Task: estimate the RPBE result for the (010) surface of PtSnTe (Pca21) (slab: large).
Answer: oxygen adsorption energy calculated with the RPBE functional 1.47 eV, energy of adsorption of CO (GGA-RPBE) -0.63 eV and ΔE(*O) − ΔE(*CO) (GGA-RPBE) 2.11 eV

Task: estimate the HSE06+MBD-FI result for 2H-tantalum diselenide (scheme: MBD-FI, parts: layers).
Answer: HSE06+MBD-FI exfoliation energy 22.3 meV Å⁻²

Q: What does r2SCAN meta-GGA give for Be1 Li2 O2 (No. 14)?
A: The magnetic moment per atom is 0.00 μB per atom.

Q: What does r2SCAN+D4 give for I7 Nb1 Sc6 Te7 (No. 155)?
A: The sliding energy barrier is 0.14 meV Å⁻² and the sliding barrier ΔE_slide (larger value if there are two inequivalent gaps) is 0.23 meV Å⁻².

Q: What does r2SCAN meta-GGA give for Be2 Cd1 Se3(010) surface (No. 36)?
A: The surface formation energy is 0.42 J/m².

Task: estimate the r2SCAN meta-GGA result for Mg4CdS5 (I-4m2).
Answer: E_form -1.48 eV atom⁻¹

Q: What does r2SCAN meta-GGA give for ScZr2VN4 (Cmmm)?
A: The density ρ is 6.15 g/cm3, the cohesive energy is 6.75 eV atom⁻¹ and the Fermi-level density of states is 0.209 per eV per atom.

Q: What does r2SCAN meta-GGA give for Al2 Fe1 Os1 Ta2 (No. 63)?
A: The bulk modulus K is 212 GPa.

Q: What does r2SCAN+rVV10 give for Ba1 Li4 Sb2 (No. 166)?
A: The magnetic moment per atom is 0.00 μB per atom.

Task: estimate the DFT (PBEsol) result for Cu24Al7Sn (Fm-3m).
Answer: E_form -0.15 eV atom⁻¹

Q: What does r2SCAN+rVV10 give for Ga2 K1 Lu1 S5 (No. 115)?
A: The magnetic moment per atom is 0.00 μB per atom.

Task: estimate the r2SCAN meta-GGA result for the (001) surface of Hf8Cu5Pb2 (I4/mmm) (remark: on the Hf side of (001), nearest to Hf).
Answer: Ea(H2(g) dissociative adsorption, r2SCAN) 0.04 eV

Q: What does DFT (PBEsol) give for Hf1 Ho2 Os2 Re6 Sc1(10-10) surface (No. 156)?
A: The surface formation energy is 2.60 J/m².

Task: estimate the r2SCAN meta-GGA result for Bi2 N2 Zr3 (No. 164).
Answer: E_form -1.18 eV atom⁻¹

Q: What does r2SCAN meta-GGA give for Hf5 N2 Zr2 (No. 12)?
A: The density ρ is 11.20 g/cm3, the energy relative to competing phases is 99 meV per atom, the cohesive energy is 6.70 eV atom⁻¹ and the Fermi-level density of states is 0.86 per eV per atom.

Task: estimate the r2SCAN+rVV10 result for CaAl2C2 (P-3m1).
Answer: bulk modulus K 134 GPa